We ran DFT-r2SCAN on the (101) surface of MgZr3Co2 (space group P4/mmm) (8.8 Å film) (remark: doubtful: it includes the strain energy of another functional's geometry) and found that its E_surf is 1.85 J/m².

We ran PBEsol+SOC on the (10-10) CrFe3Sb4 surface (space group P-3m1) (3.4 Å film) and found that its E_surf is 1.17 J/m².

When the (11-20) HfN2Zn surface (space group P3m1) (9.7 Å film) is calculated with DFT-PBEsol, the E_surf is 1.64 J/m².

We ran PBEsol+SOC on the (001) surface of NaNdO2 (space group I41/amd) (5.3 Å film) and found that its E_surf is 0.65 J/m².

When the (11-20) AgIn2Sr surface (space group R-3m) (7.0 Å film) is calculated with DFT (LDA) (remark: doubtful: it includes the strain energy of another functional's geometry), the E_surf is 0.82 J/m².

We ran HISS on the (11-20) surface of ScO (space group R-3m) (4.9 Å film) (remark: doubtful: it includes the strain energy of another functional's geometry) and found that its E_surf is 1.30 J/m².

We ran r²SCAN+D3(BJ) on the (010) N6ScZr5 surface (space group C2/m) (14.5 Å film) and found that its E_surf is 3.37 J/m².

We ran DFT-r2SCAN on the (100) MnO6Sr2Te surface (space group I4/m) (5.6 Å film) (remark: not the ground state) and found that its E_surf is 0.76 J/m².

We ran CHGNet 0.3.0 (machine-learned potential) on the (101) Cr5Rh surface (space group P4/mmm) (10.8 Å film) and found that its E_surf is 2.31 J/m².

We ran DFT (LDA) on the (010) CaFHO surface (space group Pmn21) (11.1 Å film) and found that its E_surf is 0.61 J/m².

When the (11-20) surface of ZrCuGa (space group P-6m2) (10.4 Å film) is calculated with DFT-HSE06 (remark: doubtful: it includes the strain energy of another functional's geometry), the E_surf is 1.98 J/m².

We ran DFT-PBEsol on the (110) Pd2RhV2 surface (space group I4/mmm) (7.6 Å film) and found that its E_surf is 2.58 J/m².

We ran rev-vdW-DF2 on the (010) surface of Hg2Zn3Se4Te (space group R3m) (4.2 Å film) (remark: doubtful: it includes the strain energy of another functional's geometry) and found that its E_surf is 0.28 J/m².

We ran DFT-r2SCAN on the (11-20) surface of Mg2Cd3Te5 (space group R3m) (6.9 Å film) and found that its E_surf is 0.34 J/m².

When the (100) CuNiP2Sr surface (space group I-4m2) (8.0 Å film) is calculated with DFT-r2SCAN, the E_surf is 1.07 J/m².

When the (10-10) yttrium fluoroselenide surface (space group P63/mmc) (10.5 Å film) is calculated with vdW-DF-cx (remark: doubtful: it includes the strain energy of another functional's geometry), the E_surf is 1.09 J/m².

We ran DFT-PBEsol on the (100) Fe5Ir surface (space group Cmmm) (6.1 Å film) and found that its E_surf is 2.78 J/m².

When the (11-20) MoN3Ta2 surface (space group P-6m2) (4.4 Å film) is calculated with DFT-r2SCAN, the E_surf is 2.90 J/m².

We ran TM on the (101) BiMg4Pd5 surface (space group P4/mmm) (9.5 Å film) (remark: doubtful: it includes the strain energy of another functional's geometry) and found that its E_surf is 1.56 J/m².

We ran DFT-r2SCAN on the (0001) Ir2Sn2Zn surface (space group P-3m1) (11.0 Å film) and found that its E_surf is 0.75 J/m².

When the (10-10) HfMgSn2 surface (space group R-3m) (5.7 Å film) is calculated with r²SCAN+SOC (remark: doubtful: it includes the strain energy of another functional's geometry), the E_surf is 0.86 J/m².

We ran DFT (LDA) on the (100) Ta4W surface (space group I4/m) (3.6 Å film) (remark: doubtful: it includes the strain energy of another functional's geometry) and found that its E_surf is 3.43 J/m².

We ran PBEsol+D3(BJ) on the (001) surface of CsAuTe (space group Pmma) (21.8 Å film) (remark: doubtful: it includes the strain energy of another functional's geometry) and found that its E_surf is 0.28 J/m².

We ran PET-OMAD-S (machine-learned potential) on the (10-10) AlAuCa surface (space group P-62m) (18.5 Å film) and found that its E_surf is 0.87 J/m².